First-principles data

clean TiN(100), reaction Mo(cht)(CO)3 → Mo(cht)(CO)2* + CO* (Mo(cht)(CO)3 = tricarbonyl(cycloheptatriene)molybdenum) at a full inhibitor layer of pyridine (bound by pyridine → C5H4N* + ½ H2; 4.5 per nm²), 1.78 nm² slab cell, gas phase at 10 Pa
functional: transition-state theory on optB88-vdW//r2SCAN+rVV10
remark: not checked against measurements; from a constrained structure, not a true saddle; its electronic state is in doubt; the final products' energy is unknown; with estimated vibrations
log10(net TOF / s⁻¹) at 150 °C, without competing reactions: -75.2
log10(net TOF / s⁻¹) at 250 °C, without competing reactions: -61.5
log10(net TOF / s⁻¹) at 350 °C, without competing reactions: -52.1

bare (110) face of tungsten, reaction Hf(NMe2)4 → C8H23HfN4* + H* (by C-H scission; Hf(NMe2)4 = tetrakis(dimethylamido)hafnium) at a full inhibitor layer of benzoic acid (bound by PhCOOH → C7H5O2* + ½ H2; 2.0 per nm²), 1.48 nm² slab cell, gas phase at 10 Pa
functional: transition-state theory on rev-vdW-DF2//r2SCAN+rVV10
remark: not checked against measurements; with estimated vibrations
Arrhenius activation energy referenced to the adsorbed state at 250 °C: 0.69 eV
log10 of the rate constant from the adsorbed state in s⁻¹ at 250 °C: 1.8
log10(k_−1/s⁻¹) for the reverse step at 250 °C: 4.5
log10 of the probability of reaction per gas-surface collision at 250 °C: -11.0

NH₂-terminated α-cristobalite SiO₂(101) (4.9 NH₂/nm²), reaction N-H* + Hf(MeCp)2Me(OMe) → N-Hf(MeCp)2(OMe)* + CH4 (Hf(MeCp)2Me(OMe) = methoxo(methyl)bis(methylcyclopentadienyl)hafnium), 1.63 nm² of surface per supercell
functional: r2SCAN+rVV10
remark: the slab has a lower form; the surface is metastable, as it has a lower form
H–C separation at the saddle point for the bond that forms: 1.48 Å
Hf–N separation at the saddle point for the bond that forms: 2.30 Å
dTS(N–H) of the bond cleaved in the reaction: 1.22 Å
dTS(Hf–C) of the bond cleaved in the reaction: 2.67 Å
lower bound for the imaginary normal-mode frequency of the first-order saddle point: 1082 cm-1

bare Ru(0001), bis(ethylcyclopentadienyl)ruthenium adsorbed on a full inhibitor layer of butyltrihydroxysilane (bound by Si(nBu)(OH)3 → SiC4H11O3* + ½ H2; 5.1 per nm²), less one molecule per cell,, 1.57 nm² cell
functional: r2SCAN+rVV10
remark: not checked against measurements; the reference layer relaxed to a lower form
E_ads of the molecule (negative = bound): -0.59 eV

amorphous HfO2 with 6.7 OH per nm², reaction Hf(NMe2)4 → HfC8H24N4(H)* (in which the surface's O-H bond parts, with what it took from the surface in brackets; Hf(NMe2)4 = tetrakis(dimethylamido)hafnium) at a full inhibitor layer of butyltrihydroxysilane (bound by Si(nBu)(OH)3 + OH* → SiC4H11O3* + H2O; 4.2 per nm²), 1.19 nm² cell, gas at 10 Pa
functional: transition-state theory on r2SCAN+rVV10
remark: not checked against measurements; from a constrained structure, not a true saddle; one patch of a glass that a learned potential made; the product can fall back, so it assumes a further step that takes 1 s; the reference layer relaxed to a lower form; the top may be a constrained point on the way into the layer; with estimated vibrations
log10(net TOF / s⁻¹) at 150 °C, without competing reactions: -9.7
log10(net TOF / s⁻¹) at 250 °C, without competing reactions: -11.4
log10(net TOF / s⁻¹) at 350 °C, without competing reactions: -12.9

bare (111) face of copper, reaction SiH2(NEt2)2 → C8H21N2Si* + H* (by C-H scission; SiH2(NEt2)2 = bis(diethylamino)silane) at a full inhibitor layer of aniline (bound by aniline → C6H6N* + ½ H2; 5.4 per nm²), 1.48 nm² slab cell, gas phase at 10 Pa
functional: transition-state theory on optB88-vdW//r2SCAN+rVV10
remark: not checked against measurements; a surface atom is drawn up, over an unknown barrier; from a constrained structure, not a true saddle; the final products' energy is unknown; with estimated vibrations
log10(net TOF / s⁻¹) at 150 °C, without competing reactions: -23.3
log10(net TOF / s⁻¹) at 250 °C, without competing reactions: -19.4
log10(net TOF / s⁻¹) at 350 °C, without competing reactions: -16.7